r2SCAN meta-GGA run on Heusler TiCo2Al(110) surface in Fm-3m, slab thickness = 8.1 Å finished: net moment = 0.4 μB/atom
r2SCAN meta-GGA run on tetragonal V2Pd5Au in I4/mmm (remark: not the ground state) finished: net moment = 0.5 μB/atom
HSE06 hybrid DFT run on tetragonal K3NiO2(100) surface in P42/mnm, slab thickness = 9.0 Å finished: net moment = 0.2 μB/atom
r2SCAN meta-GGA run on tetragonal MnFe2Ni2(110) surface in P4/mmm, slab thickness = 6.9 Å finished: net moment = 2.3 μB/atom
r2SCAN meta-GGA run on cubic Ti6Ga2C(111) surface in Fm-3m, slab thickness = 9.4 Å finished: net moment = 0.6 μB/atom
DFT (PBEsol) run on Cr2Fe in Fmmm finished: net moment = 0.6 μB/atom
r2SCAN+rVV10 run on Mg4MnPd5 in P4/mmm, (110) surface, 8.5 Å film (remark: not the ground state) finished: net moment = 0.5 μB/atom
r2SCAN+rVV10 run on rhombohedral Mn2Fe4Co(11-20) surface in R3m, slab thickness = 6.1 Å finished: net moment = 3.0 μB/atom